At the HSEsol level, Sm4Cd2PdPtO12 (space group P-1) shows a density of 8.78 g/cm³ and an energy above competing phases of 11 meV/atom.
According to r²SCAN, KNa11Rh6F36 (space group P1, triclinic) has a density of 3.75 g/cm³, an energy above competing phases of 28 meV/atom and a cohesive energy of 3.78 eV/atom.
According to r2SCAN+rVV10, In4Al4SbAs7 (space group P2) has a density of 4.85 g/cm³, an energy above competing phases of 24 meV/atom and a cohesive energy of 3.55 eV/atom.
According to r2SCAN+rVV10, NiIrGe2 (space group Pmc21, orthorhombic) has a density of 11.48 g/cm³, an energy above competing phases of 25 meV/atom, a cohesive energy of 5.48 eV/atom and a states at Fermi level of 0.29 per eV per atom.
According to r²SCAN, Nd12ScMg45 (space group R-3m, rhombohedral) has a density of 3.17 g/cm³, an energy above competing phases of 33 meV/atom and a states at Fermi level of 0.75 per eV per atom.
According to r2SCAN+rVV10, Nb4InBi (space group I4mm, tetragonal) has a density of 8.96 g/cm³, a cohesive energy of 5.37 eV/atom and a states at Fermi level of 0.872 per eV per atom.
At the r²SCAN level, BiTaO4 (space group P2/c, monoclinic) shows a density of 9.43 g/cm³, an energy above competing phases of 30 meV/atom and a cohesive energy of 6.00 eV/atom. In the lab, BiTaO4 (phase not stated) shows a density of 9.149 g/cm³ (from XRD lattice parameters).
According to r²SCAN, ThSiPO2N3 (space group P21/c, monoclinic) has a density of 6.17 g/cm³, an energy above competing phases of 1 meV/atom and a cohesive energy of 6.35 eV/atom.